DFT results

Crystal	Symmetry	lab value	Method	Remark	Energy of formation [eV/atom]
Co2IrMo2Ru3	Pmm2, no. 25	-	r2SCAN	-	0.00
Al5Co4Rh	P4/mmm, no. 123	-	MS-B86bl	doubtful: it includes the strain energy of another functional's geometry	-0.74
C12H16Cl2AuN4O8	P-1, no. 2	-	LDA	doubtful: it includes the strain energy of another functional's geometry	-0.24
Al4Cu3Pt	Im-3m, no. 229	-	MACE-MPA-0 (machine-learned potential)	-	-0.37
MnRu	Imma, no. 74	-	r2SCAN	-	-0.03
Ba4I2PtSe	P2/m, no. 10	-	PBEsol	-	-1.51
ScHOSe	Cmc21	-	r²SCAN+D3(BJ)	-	-2.01
Nb3HfSi2Sn2	P-6m2	-	r2SCAN	-	-0.30
Fe13Co2	C2/m	-	PBEsol	-	0.00
AlSe4Ta	P2/m, no. 10	-	RPA@r²SCAN	doubtful: it includes the strain energy of another functional's geometry	-0.83
Ag2Al4CuNi	P3m1, no. 156	-	r2SCAN	-	-0.18
HfSe4Sr2	P2_1/m, no. 11	-	HSE06	-	-1.84
SiZr2	P4/nmm, no. 129	SiZr2 (I4/mcm): formation enthalpy -210 kJ/mol (298 K)	PBEsol	-	-0.73
Ag5Mn3	P2/m, no. 10	-	MACE-MPA-0 (machine-learned potential)	-	0.22
Al5NiPdSr	Imm2, no. 44	-	LDA	doubtful: it includes the strain energy of another functional's geometry	-0.59
IInO6Pb	P312, no. 149	-	PBEsol	-	-1.03
InRhTa4	I422, no. 97	-	SOGGA11	-	0.09
AgNiSn2	P2_1/m, no. 11	-	LDA	doubtful: it includes the strain energy of another functional's geometry	-0.07
NiPt2RuSi4	Pm, no. 6	-	r2SCAN	-	-0.65
CMn6N2	P-31m, no. 162	-	HSE06	doubtful	0.09
ClH4InNa2O4	P4/nmm, no. 129	-	PBEsol	-	-1.39
Cd2PSb3Sn2	C2, no. 5	-	MACE-MPA-0+D3(BJ) (machine-learned potential)	-	0.03
Nb2SSe9Sn3	P3m1, no. 156	-	rev-vdW-DF2	-	-0.51
InAlPAs	I41md	-	r2SCAN	-	-0.18